Simulation summary

Compound & Space group & Theory & Remark & Result \\
\hline
AuSrBa$_2$ & Amm2 & PBEsol & - & B$_0$ 17 GPa \\
Pb2TeBrCl & C2/m & LDA (VWN) & doubtful: it includes the strain energy of another functional's geometry & energy of mixing ΔE$_{mix}$ (reference states: Pb$_2$TeBr$_2$ and Pb$_2$TeCl$_2$, both in space group R$\bar{3}$m) 1.483 meV atom⁻¹ \\